the reaction SiH(CH3)2* → SiHCH3* + CH3* on Cu(111) was studied in harmonic transition-state theory on optB88-vdW//rev-vdW-DF2 (remark: the same calculation in rev-vdW-DF2 missed its lab check on barriers), where its log10 of the forward rate constant in s⁻¹ (200 °C) equals -1.3, its log10 of the forward rate constant in s⁻¹ (300 °C) equals 1.1, its log10 of the forward rate constant in s⁻¹ (400 °C) equals 2.8 and its log10 of the backward rate constant in s⁻¹ (300 °C, per site at unit coverages) equals 9.3.
an isolated Cu adatom on Co(0001) with 25% Mo in the top layer was studied in r²SCAN+rVV10 (remark: this method missed its lab check on metal adatoms; the added element's arrangement is assumed), where its adsorption energy from the free atom (negative if bound) equals -3.604 eV.
The etch step (*O)SiF3 + CH3F(g) → *OCH3 + SiF4(g) (CH3F breaking the last Si-O back bond; once the site has reacted with 2 HF) on α-cristobalite SiO2(101) with 4.9 F per nm² (1.63 nm² cell) was studied in transition-state theory on ωB97M-V//r²SCAN+rVV10 with a CCSD(T) cluster correction (remark: r2SCAN+rVV10 missed its lab check on barriers), where its log10 of the rate of crossing the barrier in s⁻¹ (from the gas at 1 Torr, per free site, 25 °C) equals -43.3, its log10 of the rate of crossing the barrier in s⁻¹ (from the gas at 1 Torr, per free site, 250 °C) equals -24.2, its log10 of the rate of crossing the barrier in s⁻¹ (from the gas at 1 Torr, per free site, 600 °C) equals -13.8, its log10 of the rate constant of crossing the barrier in s⁻¹ (from the adsorbed state, 25 °C) equals -38.9, its log10 of the rate constant of crossing the barrier in s⁻¹ (from the adsorbed state, 250 °C) equals -17.3 and its log10 of the rate constant of crossing the barrier in s⁻¹ (from the adsorbed state, 600 °C) equals -5.8.
a free-standing (111) film of 8 cation layers cut from cubic (fluorite, Fm-3m) CeO2 (bare) was studied in one-shot HSE06 on r²SCAN+rVV10 orbitals and geometries (remark: not checked against measurements; one-shot gaps come out too wide in this compound; the k-mesh can miss a band edge), where its electron affinity (mean of both faces) equals 2.78 eV and its computed band gap (counting any surface states) equals 4.40 eV.
the gas-phase ion-pair formation e⁻ + SeMe → Se⁻ + CH3⁺ + e⁻ was studied in CCSD(T)//ωB97X-D3(BJ) (remark: not checked against measurements), where its thermochemical threshold energy at 0 K equals 10.46 eV.
Within r²SCAN-D4//PBE0-D3(BJ), the gas-phase reaction RuCl3 → RuCl2 + Cl (remark: not checked against measurements; spin-orbit coupling is treated only roughly) is found to have a bond dissociation enthalpy at 298 K of 276.1 kJ/mol.
Within r²SCAN+rVV10//rev-vdW-DF2, MoO(C2H5)F3 adsorbed on Mo(110) (remark: the same calculation in rev-vdW-DF2 missed its lab check; some starts fell apart, so it may be short-lived) is found to have a formation energy (against Mo(s), CH4(g), HF(g), H2O(g) and H2(g)) of -3.53 eV.
Within scalar-relativistic CCSD(T), a single gas-phase pair of neutral Co and Pb atoms (pair energy minus the sum of the isolated-atom energies, lowest state found) (remark: not checked against measurements) is found to have an interaction energy (0.8 Å apart) of 482.9 eV and an interaction energy (0.9 Å apart) of 299.3 eV.
The reaction HfCp2Me2 → Hf(C5H5)2Me* + Me* (HfCp2Me2 = bis(cyclopentadienyl)dimethylhafnium) at a full inhibitor layer of pyridine (bound by pyridine → C5H4N* + ½ H2; 4.7 per nm²), less one molecule per cell, on pristine W(110) (surface cell area 1.48 nm²) was studied in optB88-vdW//r²SCAN+rVV10 (remark: not checked against measurements; an unconfirmed saddle), where its transition-state energy (relative to the separated reactants) equals 1.32 eV, its activation barrier (from the adsorbed state) equals 2.43 eV and its shift of the transition-state energy by the inhibitor (inhibited less uninhibited surface, each at its best site) equals 2.88 eV.
one Mo atom on free-standing pristine monolayer GaSe (where it lands, in a periodic sheet of 64 atoms) was studied in HSE06+rVV10 on r²SCAN+rVV10 geometries, where its highest filled level relative to the vacuum (on the atom's side) equals -4.20 eV and its lowest empty level relative to the vacuum (on the atom's side) equals -3.32 eV.
Within PBE0-D3(BJ)//ωB97X-D3(BJ), gaseous SiCl(NH3)⁻ (triplet, in loosely held pieces, anion of: amminechlorosilicon) (remark: the singlet is spin-contaminated, so the true gap is probably about twice this) is found to have an electronic energy of the singlet relative to the triplet of 0.21 eV.
the formation of Ti(CH3C(CH2)CH3)Br3* and H* from Ti(CH3CH(CH2)CH3)Br3* on the Al-terminated (110) facet of Al3Ti was studied in rev-vdW-DF2 (remark: this method puts whole depositions too far uphill), where its reaction energy (each species adsorbed separately) equals 0.44 eV.